{"compound": "ThLi2K2S4(010)", "space_group": "C2/m", "system": "thickness t = 8.2 Å", "method": "r2SCAN", "electron affinity (EA) [eV]": 2.59}
{"compound": "Pb8Sn2Se5Te5", "space_group": "P1", "system": "Cl substituting for Te (site 2 of 5), 1 in 10", "method": "PBEsol", "unit-cell parameter a [Å]": 4.431, "b [Å]": 7.592, "lattice parameter c [Å]": 18.18, "average distance from the dopant site to its 6 nearest neighbors [Å]": 3.230, "change in cell volume per atom [%]": -0.308}